transition-state theory on ωB97M-V//r²SCAN+rVV10 predicts that trimethylindium adsorbed on a full inhibitor layer of (dimethylamino)trimethylsilane (bound by SiMe3(NMe2) + H* → SiC3H9* + C2H7N; 2.8 per nm²), less one molecule per cell, on amorphous SiO2 with 4.1 OH per nm² (1.45 nm² cell, gas at 10 Pa) (remark: not checked against measurements; one patch of a glass that a learned potential made; the slab has a lower form; with estimated vibrations) has a log10 of the equilibrium fractional coverage by the intact molecule at 250 °C, ignoring reactions of -8.0.
transition-state theory on r²SCAN+rVV10 gives bis(ethylcyclopentadienyl)ruthenium adsorbed on a full inhibitor layer of butyltrihydroxysilane (bound by Si(nBu)(OH)3 + NH2* → SiC4H11O3* + NH3; 3.4 per nm²) on a-Si3N4 slab terminated by NH2 (4.3 nm⁻²) and NH (4.3 nm⁻²) (cell footprint 1.16 nm², gas pressure set to 10 Pa) (remark: not checked against measurements; one patch of a glass that a learned potential made; the slab has a lower form; with estimated vibrations) a log10 of the equilibrium fractional coverage by the intact molecule at 250 °C, ignoring reactions of -6.0.
transition-state theory on r²SCAN+rVV10 gives HfCl4 adsorbed on a full inhibitor layer of methanethiol (bound by MeSH → CH3S* + ½ H2; 8.1 per nm²) on bare W(110) (1.48 nm² cell, gas at 10 Pa) (remark: not checked against measurements; with estimated vibrations) a log10 of the equilibrium fractional coverage by the intact molecule at 250 °C, ignoring reactions of -9.0.
transition-state theory on optB88-vdW//r²SCAN+rVV10 gives bis(cyclopentadienyl)dihydridomolybdenum adsorbed on a full inhibitor layer of acetic acid (bound by AcOH + OH* → C2H3O2* + H2O; 5.4 per nm²), less one molecule per cell, on amorphous Al2O3 with 7.2×10¹⁴ OH/cm² (cell footprint 1.11 nm², gas pressure set to 10 Pa) (remark: not checked against measurements; one patch of a glass that a learned potential made; the reference layer relaxed to a lower form; the slab has a lower form; with estimated vibrations) a log10 of the equilibrium fractional coverage by the intact molecule at 250 °C, ignoring reactions of -4.5.
transition-state theory on optB88-vdW//r²SCAN+rVV10 predicts that (cyclopentadienyl)tris(dimethylamido)hafnium adsorbed on a full inhibitor layer of C6H6 (bound by C6H6 → C6H6*; 2.5 per nm²), less one molecule per cell, on bare (0001) face of ruthenium (cell footprint 1.57 nm², gas pressure set to 10 Pa) (remark: not checked against measurements; with estimated vibrations) has a log10 of the equilibrium fractional coverage by the intact molecule at 250 °C, ignoring reactions of -5.0.